First-principles data

PBEsol run on monoclinic In2GaAlP4 (indium gallium aluminum phosphide) (Cm), (100) plane strained biaxially by -1.2% finished: lowest Γ-point phonon frequency excluding acoustic modes (imaginary reported as negative) = 57.81 cm-1
PBEsol run on CaZrPbO5 (P-1), +2.4% uniaxial strain along [100], other dimensions held finished: lowest Γ-point phonon frequency excluding acoustic modes (imaginary reported as negative) = 55.91 cm-1, relative permittivity εr (electronic contribution, averaged over directions) = 5.474, long-wavelength index of refraction (isotropic average) = 2.340